(001)-stacked superlattice of perovskite-structured SrTiO3 and CaTiO3, 3 and 1 cation planes in turn, stress-free, space group Pmc21 | r2SCAN+rVV10 (remark: not checked against measurements) | share of O in the valence band edge 0.98 | share of Ti in the conduction band edge 0.95
RP-type layered perovskite Ba5Zr4O13, stress-free, space group Ccce | r2SCAN+rVV10 (remark: not checked against measurements; its symmetry isn't settled) | share of O in the valence band edge 0.99 | share of Zr in the conduction band edge 0.89 | share of Ba in the conduction band edge 0.07